Computed values

Compound	Space group	Case	Method	Remark	Result
α-cristobalite SiO2(101) with 4.9 single silanols per nm²	-	band of the Mo-O stretch of OH bonded to Mo (mixed with the motion of the slab's own bonds; one mode per cell) at the reacting site after the step O-MoCl3(OH)* + H2O → O-MoCl2(OH)2* + HCl (earlier: MoCl5 binds at O-H and loses Cl as HCl, then H2O replaces the grafted group's Cl with OH, releasing HCl), 1.6 nm² cell	rev-vdW-DF2	the product may have lower forms	mean length of the bonds involved in the stretch 1.890 Å
monoclinic hafnium(IV) oxide	P2_1/c, no. 14	Si_Hf–Li_i center, charge +1, atom: Si with 5 O at 1.67 to 1.84 Å and 1 Li at 2.43 Å, part of the defect	HSE06 ΔSCF on r2SCAN geometries	such values missed their lab check; the frozen core may make Si's shifts 10 to 20% too large	Si 2p XPS chemical shift vs. Si on the Hf site (q = 0) 0.34 eV
N2H4(ads) → NH2NH(ads) + H(ads) on chd-precovered (1.9 nm⁻²) Ru(0001)	-	1.59 nm² cell, chd: 1,3-cyclohexadiene	r2SCAN+rVV10//rev-vdW-DF2	the same calculation in rev-vdW-DF2 missed its lab check on clean surfaces' barriers; any barrier to entering the layer is left out	TS energy vs. gas-phase reactant -0.44 eV
H/Si(100)-(2×1) (1 ML, one H per dimer atom)	-	N atom (in C8H18N2Ni; bonded to 2 C and Ni; one of 2 alike) of the adsorbed product of the step Si-H* + Ni(iPr-amd)2 → Si-Ni(iPr-amd)* + HiPr-amd (iPr-amd = N,N'-diisopropylacetamidinato), coverage 0.85 × 10¹⁴ cm⁻²	HSE06 ΔSCF on r2SCAN+rVV10 geometries	not checked against measurements; the product may have lower forms	XPS chemical shift of N 1s vs. N bonded to 3 H in NH3(g) -3.05 eV
pristine iridium (111) substrate	-	Cl atom (bonded to W, and to Ir of the surface; Cl-W 2.55 Å, Cl-surface Ir 2.40 Å; one of 2 alike) of intact adsorbed WCl5, coverage 0.98 × 10¹⁴ cm⁻²	r2SCAN ΔSCF on r2SCAN+rVV10 geometries	not checked against measurements	BE(Cl 2p3/2) + Φ(adsorbate-free surface) − BE(Cl 2p3/2, Cl bonded to H in HCl gas) -3.74 eV; Cl 2p3/2 BE shift, initial-state part (adsorbate-free surface WF added, reference: Cl bonded to H in gas-phase HCl) 0.65 eV; electronic relaxation part of the work-function-corrected chlorine 2p3/2 XPS shift vs. Cl attached to H in HCl vapour (Φ of the adsorbate-free surface added) -4.39 eV
AlN(10-10) surface with one OH on every surface Al atom and one H on every surface N atom	-	etch step *Al + *NH2 + HCl(g) → *Al-Cl + NH3(g) (HCl turning NH2 into NH3; once the site has reacted with 1 HCl), computational cell spanning 0.93 nm² in the surface plane	r2SCAN+rVV10	not checked against measurements; a better way to the gas may need less; includes a rearrangement after desorption; includes the relief of any strain from the step before; other bonds change too; the surface is metastable, as it has a lower form	E_des of the gaseous product 0.25 eV
sellaite (magnesium difluoride)	-	magnesium-site vanadium	DD-RSH-CAM	the carriers may be the host's own; a charge may not be stable; this method missed its lab check	upper limit of the stable charge-state range 3 e
tetragonal ZrSiO4 (zirconium(IV) silicate)	I4_1/amd, no. 141	P_Si–Va_O center, charge 0, spin 1/2, about Cs symmetry, nucleus: O with 1 Si at 1.63 Å and 2 Zr at 2.16 to 2.19 Å, 2.16 Å from the atom with the most spin	HSE	-	site-projected net spin of p character (PAW sphere) -0.009 electrons
4H-SiC(000-1) slab whose top C atoms each carry one H, after adsorbing 6.1 H per nm²	-	removal of one surface atom as SiH4(g), simulation cell with a 0.98 nm² cross-section parallel to the surface	rev-vdW-DF2//r2SCAN+rVV10	not checked against measurements; a rebuilt layer, which a real surface needn't reach; an upper bound; on the hexagonally stacked one of this polytype's two terraces	removal energy at the easiest site found, with any ligands taken from the surface 4.04 eV
(Ca, Hf)-codoped w-Al0.67Sc0.33N with Ca on 4.17% and Hf on 4.17% of cation sites	-	cell and ions relaxed to zero stress, single Al28Sc16Hf2Ca2N48 SQS cell	DFT-LDA	-	static dielectric constant in the c-plane, strain-clamped 10.18; static k value along c at fixed strain 14.59
MeC(NMe)NHMe on the Co/Si-terminated CoSi2(110) surface	-	HMe-amd: N,N'-dimethylacetamidine	r2SCAN+rVV10//rev-vdW-DF2	the same calculation in rev-vdW-DF2 missed its lab check	adsorption energy E_ads (negative = bound) -2.12 eV; formation energy referenced to gas-phase CH4, NH3 and H2 3.03 eV
amorphous indium gallium zinc oxide with an atomic ratio of In:Ga:Zn = 2:1:1	-	O atom (of a hydroxyl; neighbours Ga at 1.89 Å (which has 4 O), In at 2.22 Å (6 O); H at 0.966 Å; 0.97 Å from the defect) at interstitial H (charge +1; as a hydroxyl; nearest metals Ga at 2.5 Å, In at 2.7 Å, In at 3.0 Å, In at 3.3 Å and Zn at 3.5 Å)	r2SCAN with half a core hole	such values missed their lab check; a learned potential made the glass	defect-induced shift of the same atom's O K-edge onset 2.39 eV; O K-edge XANES centroid shift (same atom, with defect minus without) 1.56 eV